Within GGA-PBEsol, BaWO3 [Pm-3m] is found to have a lowest zone-centre optic mode frequency (negative when imaginary) of 122.2 cm-1.
ZrPd5 [F-43m] was studied in PET-OMat-S (machine-learned potential), where its lowest zone-centre optic mode frequency (negative when imaginary) equals -48.60 cm-1.
Cr3Ge [Pm-3n] was studied in GGA-PBEsol, where its lowest zone-centre optic mode frequency (negative when imaginary) equals 159.6 cm-1.
Within GGA-PBE, HfTa3C4 [Pm-3m] ((111) plane strained biaxially by +3%, remaining dimensions unchanged) is found to have a lowest zone-centre optic mode frequency (negative when imaginary) of 123.6 cm-1.
Within Stillinger-Weber (force field), ordered Hg0.2Zn0.8S0.8Se0.2 [R3m] is found to have a lowest zone-centre optic mode frequency (negative when imaginary) of 39.10 cm-1.
Ni3Au3Sn2 [Pm] was studied in MACE-MPA-0 (machine-learned potential), where its lowest zone-centre optic mode frequency (negative when imaginary) equals 27.06 cm-1.
CsSr2AsCl2 [P-6m2] was studied in PW91, where its lowest zone-centre optic mode frequency (negative when imaginary) equals 28.12 cm-1.
Within GGA-PBEsol, a 2D sheet of SrPbPI is found to have a lowest zone-centre optic mode frequency (negative when imaginary) of 50.92 cm-1.
MoSSe [P6_3mc] ((0001) plane strained biaxially by +2.4%, remaining dimensions unchanged) was studied in GFN1-xTB (tight binding) (remark: doubtful: it relaxed to a cell whose proportions differ from the given one's by over 8%), where its lowest zone-centre optic mode frequency (negative when imaginary) equals 12.66 cm-1.
Within GGA-PBE, a 2D sheet of HgSiCSe (ε_biax = +3% in plane) is found to have a lowest zone-centre optic mode frequency (negative when imaginary) of -27.03 cm-1.
Within GGA-PBEsol, MnNbO4 [Cmmm] (remark: not the ground state) is found to have a lowest zone-centre optic mode frequency (negative when imaginary) of 82.62 cm-1.
Within GFN1-xTB (tight binding), wurtzite GaAs (pressure: 2 GPa) is found to have a lowest zone-centre optic mode frequency (negative when imaginary) of 43.35 cm-1.
Within PET-MAD-S 1.6+D3(BJ) (machine-learned potential), ordered AlTe0.25Se0.5S0.25 [P3m1] (with the lattice vectors of Ga4TeSe2S) is found to have a lowest zone-centre optic mode frequency (negative when imaginary) of 26.34 cm-1.
Al2NP [R3m] (-3% biaxial strain in the (0001) plane) was studied in GGA-PBEsol, where its lowest zone-centre optic mode frequency (negative when imaginary) equals 143.8 cm-1.
SrGa2 [P6/mmm] was studied in r²SCAN, where its lowest zone-centre optic mode frequency (negative when imaginary) equals 82.18 cm-1.
Within PET-MAD-S 1.6 (machine-learned potential), YScBN3 [C2/m] is found to have a lowest zone-centre optic mode frequency (negative when imaginary) of -833.2 cm-1.
Within PET-OMat-S (machine-learned potential), PbSn2SSe2 [P-3m1] ((11-20) plane strained biaxially by -2.4%) is found to have a lowest zone-centre optic mode frequency (negative when imaginary) of -36.05 cm-1.
ScInO3 [R3c] was studied in GGA-PBEsol, where its lowest zone-centre optic mode frequency (negative when imaginary) equals 140.8 cm-1, its mean clamped-ion dielectric constant equals 4.800, its static refractive index n(0) averaged over directions equals 2.191 and its birefringence n_∥ − n_⊥ relative to the optic axis equals -0.070.
ordered Hf0.5Zr0.5SiO4 [Pmmm] (with the lattice vectors of HfZrGe2O8) was studied in PET-OMat-S (machine-learned potential), where its lowest zone-centre optic mode frequency (negative when imaginary) equals -310.1 cm-1.
AuAlSe2 [P-3m1] was studied in MACE-MPA-0 (machine-learned potential), where its lowest zone-centre optic mode frequency (negative when imaginary) equals -54.33 cm-1.
Within SevenNet-l3i5 (machine-learned potential), Fe3SSe2 [P-3m1] is found to have a lowest zone-centre optic mode frequency (negative when imaginary) of -61.62 cm-1.
HfSi5N8 [Pm] was studied in PET-OMAD-S (machine-learned potential), where its lowest zone-centre optic mode frequency (negative when imaginary) equals 60.89 cm-1.
GaAlO3 [R32] (on the lattice of InAlO3) was studied in LDA, where its lowest zone-centre optic mode frequency (negative when imaginary) equals 134.5 cm-1, its mean clamped-ion dielectric constant equals 4.148, its static refractive index n(0) averaged over directions equals 2.037 and its birefringence n_∥ − n_⊥ relative to the optic axis equals -0.050.
Within GGA-PBE, ScPb2TaO6 [P4/mmm] is found to have a lowest zone-centre optic mode frequency (negative when imaginary) of -142.9 cm-1.
ordered Zr0.5Ti0.5O2 [C2/m] was studied in GGA-PBEsol, where its lowest zone-centre optic mode frequency (negative when imaginary) equals 31.88 cm-1.
Within MACE-MPA-0 (machine-learned potential), ScMnO3 [R-3c] is found to have a lowest zone-centre optic mode frequency (negative when imaginary) of -233.0 cm-1.
Within PET-OMAD-S (machine-learned potential), SnCdSeTe [P4/mmm] is found to have a lowest zone-centre optic mode frequency (negative when imaginary) of -43.51 cm-1.
Within GGA-PBE, layered LiCoO2 is found to have a lowest zone-centre optic mode frequency (negative when imaginary) of 223.6 cm-1.
PbMgSeTe [R3m] was studied in PET-OMat-S (machine-learned potential), where its lowest zone-centre optic mode frequency (negative when imaginary) equals 58.77 cm-1.
ordered KTa0.5Nb0.5O3 [P4/mmm] was studied in LDA, where its lowest zone-centre optic mode frequency (negative when imaginary) equals -62.95 cm-1.
ordered Cd0.5Mg0.5S [P3m1] was studied in PET-OMat-S (machine-learned potential), where its lowest zone-centre optic mode frequency (negative when imaginary) equals 65.06 cm-1.
Within GGA-PBEsol, Ta3GeO8 [I-42m] is found to have a lowest zone-centre optic mode frequency (negative when imaginary) of -111.8 cm-1.